The (001) face of Nb4Pb3Te (space group P4/nmm) was studied in r²SCAN+rVV10, where its surface energy equals 0.30 J m⁻².
The (100) surface of Cu8GeS6 (space group Pmn21) was studied in r2SCAN (remark: perhaps lowered by a distortion), where its surface energy equals 0.34 J m⁻².